Computed values

DD-PBE0 on HSE06 geometries run on 4H-SiC (P63mc), B on Si's site next to C on Si's site, 4H polytype, charge 0, spin 1/2, on the quasi-cubic site of Si and the quasi-cubic site of Si, about C1 symmetry finished: sum of B atomic spin populations = 0.02 electrons, sum of C atomic spin populations = 0.91 electrons, sum of Si atomic spin populations = 0.07 electrons
DD-PBE0 on HSE06 geometries run on Si2N2O (Cmc21), B on Si's site next to C on N's site, charge -1, spin 1/2, about C1 symmetry finished: sum of B atomic spin populations = 0.00 electrons, sum of C atomic spin populations = 0.80 electrons, sum of N atomic spin populations = 0.07 electrons, sum of O atomic spin populations = 0.07 electrons, sum of Si atomic spin populations = 0.06 electrons
r2SCAN on HSE06 geometries run on BN (F-43m), Mn on B's site, charge +1, spin 1/2, about D2d symmetry finished: sum of B atomic spin populations = 0.08 electrons, sum of Mn atomic spin populations = 0.98 electrons, sum of N atomic spin populations = -0.05 electrons